Computed values

amorphous HfO2 with 6.7 OH per nm², reaction O-H* + HfCl4 → O-HfCl3* + HCl at a full inhibitor layer of pinacolborane (bound by HBpin + H* → BC6H12O2* + H2; 3.3 per nm²), less one molecule per cell,, 1.19 nm² cell
functional: r2SCAN+rVV10
remark: not checked against measurements; one patch of a glass that a learned potential made
reaction energy from the separated reactants to the adsorbed products: -0.99 eV
ΔE_rxn (separated reactants → separated products): -0.60 eV

Si(110) at 1 ML H coverage (one H on every top-layer Si), reaction Si-H* + MoOCl4 → Si-MoOCl3* + HCl, 1.25 nm² surface unit cell
functional: HSE06-D3(BJ)//r2SCAN+rVV10
remark: not checked against measurements
ΔE_rxn (separated reactants → separated products): 0.47 eV
overall energy change from isolated reactants to isolated products (with annealing of the surface): -0.01 eV

clean C54-TiSi2(001), reaction Hf(MeCp)2Me2 → C14H19Hf* + H* (by C-H scission; Hf(MeCp)2Me2 = dimethylbis(methylcyclopentadienyl)hafnium), 1.57 nm² surface unit cell
functional: rev-vdW-DF2//r2SCAN+rVV10
remark: not checked against measurements; other bonds change too; the slab has a lower form
reaction energy from the separated reactants to the adsorbed products: -0.83 eV

bare molybdenum(110), reaction Mo(CO)6 → Mo(CO)6* (between the inhibitors) at a full inhibitor layer of iodoethane (bound by EtI → C2H5* + I*; 2.6 per nm²), less one molecule per cell,, 1.54 nm² surface unit cell
functional: r2SCAN+rVV10
remark: not checked against measurements; the inhibitors move aside, over an unknown barrier
reaction energy from the separated reactants to the adsorbed products: -4.23 eV

Cu2O(100) with 5.6 bridging OH per nm² (a model of copper's native oxide), carrying the product of O-H* + Ru(EtCp)(dmpd) → O-Ru(EtCp)* + Hdmpd, reaction Ru(EtCp)* + H2 → RuH* + EtCpH, 1.43 nm² cell
functional: rev-vdW-DF2//r2SCAN+rVV10
remark: not checked against measurements; the precursor's own reaction is doubtful
reaction energy from the separated reactants to the adsorbed products: 0.03 eV
ΔE_rxn (separated reactants → separated products): 2.68 eV
energy cost of desorbing the volatile by-product: 2.65 eV

bare tungsten(110), reaction [C6H5N]H* + HfCl4 → [C6H5N]HfCl3* + HCl at a full inhibitor layer of aniline (bound by aniline → C6H6N* + ½ H2; 2.7 per nm²), less one molecule per cell,, 1.48 nm² surface unit cell
functional: optB88-vdW//r2SCAN+rVV10
remark: not checked against measurements
ΔE_rxn (separated reactants → separated products): -0.81 eV

clean TiN (100) facet, reaction MoO2Cl2 → MoO2Cl* + Cl* at a full inhibitor layer of 1,2-ethanedithiol (bound by ethanedithiol → C2H5S2* + ½ H2; 3.4 per nm²), 1.78 nm² surface unit cell
functional: rev-vdW-DF2//r2SCAN+rVV10
remark: not checked against measurements; the inhibitors move aside, over an unknown barrier; the reference layer relaxed to a lower form
reaction energy from the separated reactants to the adsorbed products: -0.90 eV

bare platinum(111), reaction MoCl5 → MoCl4* + Cl* at a full inhibitor layer of pyridine (bound by pyridine → C5H4N* + ½ H2; 4.2 per nm²), less one molecule per cell,, 1.67 nm² surface unit cell
functional: r2SCAN+rVV10
remark: not checked against measurements; the inhibitors move aside, over an unknown barrier
reaction energy from the separated reactants to the adsorbed products: -2.35 eV

amorphous WO3 surface bearing 4.1 OH groups per square nanometer, a model of the native oxide on W metal, reaction C4H10O3P* + H2O → BuPO3H2 + OH* at a full inhibitor layer of butylphosphonic acid (bound by BuPO3H2 + OH* → PC4H10O3* + H2O; 1.4 per nm²), 1.46 nm² surface unit cell
functional: r2SCAN+rVV10
remark: this method missed its lab check on layers' densities and losses; one patch of a glass that a learned potential made
reaction energy from the separated reactants to the adsorbed products: -0.07 eV
ΔE_rxn (separated reactants → separated products): 1.24 eV
energy cost of desorbing the volatile by-product: 1.31 eV

bare copper(111), reaction Mo(PhEt)2 → C16H19Mo* + H* (by C-H scission; Mo(PhEt)2 = bis(ethylbenzene)molybdenum), 1.48 nm² surface unit cell
functional: RPBE//r2SCAN+rVV10
remark: not checked against measurements; a structure isn't fully relaxed
reaction energy from the separated reactants to the adsorbed products: 1.77 eV

bare cubic TaN(100), distorted, reaction MoCl5 → MoCl4* + Cl* at a full inhibitor layer of 3-hexyne (bound by hexyne → C6H9* + ½ H2; 3.2 per nm²), 1.54 nm² surface unit cell
functional: r2SCAN+rVV10
remark: not checked against measurements; the ideal slab's distortion is peculiar to this cell; the inhibitors move aside, over an unknown barrier
reaction energy from the separated reactants to the adsorbed products: -0.59 eV

H-covered Si0.5Ge0.5(100)-(2×1) in which both atoms of every dimer carry one H each, reaction Ge-H* + MoCl5 → Ge-MoCl4* + HCl, 1.22 nm² surface unit cell
functional: r2SCAN+rVV10
remark: not checked against measurements; one random arrangement of the alloy
reaction energy from the separated reactants to the adsorbed products: -0.68 eV
ΔE_rxn (separated reactants → separated products): -0.52 eV
energy cost of desorbing the volatile by-product: 0.16 eV

α-cristobalite SiO2(101) with 4.9 Cl per nm², reaction MoCl5 → MoCl4(Cl)* + Cl* (in which the surface's Si-Cl bond parts, with what it took from the surface in brackets), 1.63 nm² cell
functional: HSE06-D3(BJ)//r2SCAN+rVV10 with a CCSD(T) cluster correction
remark: not checked against measurements
reaction energy from the separated reactants to the adsorbed products: -0.51 eV

bare cobalt(0001), reaction C4H10O3P* + H2O → BuPO3H2 + OH* at a full inhibitor layer of butylphosphonic acid (bound by BuPO3H2 → PC4H10O3* + ½ H2; 5.4 per nm²), 1.47 nm² surface unit cell
functional: r2SCAN+rVV10
remark: this method missed its lab check on layers' densities and losses; a structure isn't fully relaxed
reaction energy from the separated reactants to the adsorbed products: 0.04 eV
ΔE_rxn (separated reactants → separated products): 1.37 eV
energy cost of desorbing the volatile by-product: 1.33 eV

bare CoSi2(111), ending in a Si-Co-Si trilayer, reaction [C6H5N]H* + MoO2Cl2 → [C6H5N]MoOCl2(OH)* at a full inhibitor layer of aniline (bound by aniline → C6H6N* + H*; 3.6 per nm²), 1.10 nm² cell
functional: optB88-vdW//r2SCAN+rVV10
remark: not checked against measurements
reaction energy from the separated reactants to the adsorbed products: -0.46 eV

bare ruthenium(0001), reaction Ru(EtCp)(dmpd) → C14H19Ru* + H* (by C-H scission; Ru(EtCp)(dmpd) = (2,4-dimethylpentadienyl)(ethylcyclopentadienyl)ruthenium) at a full inhibitor layer of ethanol (bound by EtOH → C2H5O* + ½ H2; 5.7 per nm²), 1.57 nm² surface unit cell
functional: optB88-vdW//r2SCAN+rVV10
remark: not checked against measurements; the inhibitors move aside, over an unknown barrier
reaction energy from the separated reactants to the adsorbed products: 0.69 eV

amorphous Al2O3 with 7.2×10¹⁴ OH/cm², reaction O-[C8H11O2Si]* + MoCl5 → O-MoCl4* + [C8H11O2Si]Cl at a full inhibitor layer of trimethoxy(phenyl)silane (bound by SiPh(OMe)3 + H* → SiC8H11O2* + CH4O; 1.8 per nm²), less one molecule per cell,, 1.11 nm² surface unit cell
functional: HSE06-D3(BJ)//r2SCAN+rVV10
remark: not checked against measurements; one patch of a glass that a learned potential made; the slab has a lower form
reaction energy from the separated reactants to the adsorbed products: -2.34 eV
ΔE_rxn (separated reactants → separated products): -0.44 eV

a-MoO3 with 4.1 OH/nm² (Mo native oxide model), reaction [C2H5O]* + MoO2Cl2 → Cl* + [C2H5O]MoO2Cl at a full inhibitor layer of ethanol (bound by EtOH + OH* → C2H5O* + H2O; 3.4 per nm²), less one molecule per cell,, 1.46 nm² surface unit cell
functional: optB88-vdW//r2SCAN+rVV10
remark: not checked against measurements; in the adsorbed product the ligand only bridges to the surface; one patch of a glass that a learned potential made
reaction energy from the separated reactants to the adsorbed products: -0.71 eV

Cl- and NH-capped β-Si3N4(0001) (6.0 and 6.0 sites/nm², respectively), reaction Cl* + HfCp(NMe2)3 → NMe2* + Hf(C5H5)Cl(NMe2)2 (HfCp(NMe2)3 = (cyclopentadienyl)tris(dimethylamido)hafnium), 1.50 nm² surface unit cell
functional: optB88-vdW//r2SCAN+rVV10
remark: not checked against measurements
reaction energy from the separated reactants to the adsorbed products: -1.38 eV
ΔE_rxn (separated reactants → separated products): -0.77 eV
energy cost of desorbing the volatile by-product: 0.61 eV

disordered RuO2 layer on Ru(0001), with 3.8 OH per nm² (a model of ruthenium's native oxide), carrying the product of O-H* + MoF6 → O-MoF5* + HF, reaction MoF5* + H2 → MoHF4* + HF, 1.57 nm² surface unit cell
functional: optB88-vdW//r2SCAN+rVV10
remark: not checked against measurements; its electronic state is in doubt; one patch of a glass that a learned potential made; the precursor's own reaction is doubtful; the product isn't quite the equation's
reaction energy from the separated reactants to the adsorbed products: 1.15 eV
ΔE_rxn (separated reactants → separated products): 1.24 eV

amorphous Si2N2O with surface coverages of 1.7 nm⁻² for NH2, 3.4 nm⁻² for OH and 3.4 nm⁻² for NH, reaction O-H* + Hf(OtBu)4 → O-Hf(OtBu)3* + tBuOH (Hf(OtBu)4 = tetrakis(tert-butoxo)hafnium), 1.18 nm² surface unit cell
functional: optB88-vdW//r2SCAN+rVV10
remark: not checked against measurements; its edge-sharing tetrahedra may be unusually reactive; one patch of a glass that a learned potential made; the slab has a lower form
reaction energy from the separated reactants to the adsorbed products: -1.54 eV
ΔE_rxn (separated reactants → separated products): -1.19 eV
overall energy change from isolated reactants to isolated products (with annealing of the surface): -1.27 eV
energy cost of desorbing the volatile by-product: 0.35 eV

hydroxylated hexagonal La2O3(0001), with 10.0 OH per nm², reaction O-H* + Ru(EtCp)2 → O-Ru(EtCp)* + EtCpH (Ru(EtCp)2 = bis(ethylcyclopentadienyl)ruthenium), 1.20 nm² cell
functional: ωB97M-V//r2SCAN+rVV10
remark: not checked against measurements; the slab has a lower form; the surface has many forms, and lower ones may exist
reaction energy from the separated reactants to the adsorbed products: 1.29 eV
ΔE_rxn (separated reactants → separated products): 1.93 eV
energy cost of desorbing the volatile by-product: 0.64 eV

hydroxylated wurtzite ZnO(0001), with 5.6 bridging OH per nm², reaction Ru(tmm)(CO)3 → Ru(tmm)(CO)2* + CO (Ru(tmm)(CO)3 = tricarbonyl(trimethylenemethane)ruthenium) at a full inhibitor layer of (dimethylamino)trimethylsilane (bound by SiMe3(NMe2) + H* → SiC3H9* + C2H7N; 2.8 per nm²), less one molecule per cell,, 1.44 nm² cell
functional: ωB97M-V//r2SCAN+rVV10
remark: not checked against measurements; the polar slab has an unscreened field
reaction energy from the separated reactants to the adsorbed products: 0.30 eV
ΔE_rxn (separated reactants → separated products): 0.14 eV